DFT results

Calculations on an Al substitutional on Pt (Al_Pt) (next to 9 Cu and 3 Pt) in orthorhombic PtCu [Pmc2₁] (1 in 12) with PET-OMAD-S (machine-learned potential) yield a substitution energy of -1.23 eV. With HSE06 hybrid DFT, we obtain for a W substitutional on Nb (W_Nb) in tetragonal Zr₂NbSi₂ [P4/mbm] (1 in 6) (remark: doubtful: it includes the strain energy of another functional's geometry) a substitution energy of 0.72 eV. Calculations on a Si substitutional on Ge (Si_Ge) in hexagonal BaNi₂Ge [P6₃/mmc] (1 in 8) with r2SCAN+SOC (remark: doubtful: it includes the strain energy of another functional's geometry) yield a substitution energy of -0.26 eV. Calculations on a Zn substitutional on Ga (Zn_Ga) (site 2 of 3) in tetragonal Y₂RuNi₃Ga₄ [P4̄m2] (1 in 16) with SG4 (remark: doubtful: it includes the strain energy of another functional's geometry) yield a substitution energy of 0.69 eV. With MS2, we obtain for an In substitutional on Si (In_Si) (site 2 of 7) in triclinic Ge₇Si₇C₂ [P1] (1 in 14) (remark: doubtful: it includes the strain energy of another functional's geometry) a substitution energy of 1.40 eV. With TM, we obtain for a S substitutional on P (S_P) in triclinic BaIr₈P₄ [P1̄] (1 in 8) (remark: doubtful: it includes the strain energy of another functional's geometry) a substitution energy of 1.19 eV. Calculations on a N substitutional on C (N_C) in trigonal Nb₂CSSe [P3m1] (1 in 7) with rVV10 yield a substitution energy of -0.84 eV. With DFT (PBEsol), we obtain for a Co substitutional on Ni (Co_Ni) in monoclinic MnFe₄Pt₃Ni₂ [C2/m] (1 in 6) a substitution energy of 0.33 eV. With DFT (PBEsol), we obtain for Se substituting for S in zinc-blende CdS [F-43m] (1 in 16) a substitution energy of 0.15 eV. With r2SCAN meta-GGA, we obtain for P substituting for N (next to 5 Al and 1 Ga) in GaAl2N3 [P4/nmm] (1 in 24) a substitution energy of 5.72 eV. Calculations on an Al substitutional on Ni (Al_Ni) (site 2 of 2) in monoclinic TiWNi₂Si₂ [P2₁/m] (1 in 8) with DFT (PBEsol) yield a substitution energy of 1.13 eV. With DFT (PBEsol), we obtain for an Ir substitutional on Pd (Ir_Pd) (6-fold site) in orthorhombic MgPd₃O₆ [Cmmm] (1 in 12) a substitution energy of -0.67 eV. With r2SCAN+rVV10, we obtain for Cu substituting for Ge in thortveitite-type In2Ge2O7 [C2/m] (1 in 6) a substitution energy of 6.53 eV. Calculations on a Si substitutional on O (Si_O) in rutile SnO₂ (1 in 16) with r2SCAN meta-GGA yield a substitution energy of 6.88 eV. With r2SCAN-L, we obtain for Te substituting for Se in Mo3VS6Se2 [Imm2] (1 in 4) (remark: doubtful: it includes the strain energy of another functional's geometry) a substitution energy of 0.76 eV. Calculations on a Ti substitutional on Sc (Ti_Sc) in rhombohedral SrMgSc₂Au₄ [R3̄m] (1 in 8) with HSE06 hybrid DFT yield a substitution energy of 1.16 eV. With r2SCAN meta-GGA, we obtain for a S substitutional on Se (S_Se) (next to 4 Zn) in monoclinic CdZn₂Se₂Te [Cm] (1 in 12) a substitution energy of -0.13 eV. Calculations on a Pb substitutional on Mo (Pb_Mo) in tetragonal MoPd₆Al [P4/mmm] (1 in 4) with r2SCAN+rVV10 yield a substitution energy of -1.09 eV. With DFT (PBEsol), we obtain for a Bi substitutional on As (Bi_As) in tetragonal Ag₂InAsTe₄ [I4̄] (1 in 4) a substitution energy of -0.54 eV. Calculations on an Ag substitutional on Au (Ag_Au) (site 2 of 5) in tetragonal Au₁₄ZnIn [P4/mmm] (1 in 28) with PET-OMAD-S (machine-learned potential) yield a substitution energy of -0.16 eV. With DFT (PBEsol), we obtain for an In substitutional on Ge (In_Ge) in tetragonal Ru₄GeSi₃ [P4/mmm] (1 in 4) (remark: doubtful) a substitution energy of 1.17 eV. With HSE06 hybrid DFT, we obtain for As substituting for N in Hf2ZrAgN [P2/m] (1 in 6) a substitution energy of 4.91 eV. With HSE06 hybrid DFT, we obtain for Mn substituting for Ni in NbNi2Zn3 [P4/mmm] (1 in 8) (remark: doubtful: the cell isn't fully relaxed) a substitution energy of 0.07 eV. With DFT (PBEsol), we obtain for Al substituting for Zn (4-fold site) in LaZn3N3 [P63/mmc] (1 in 18) a substitution energy of -1.53 eV.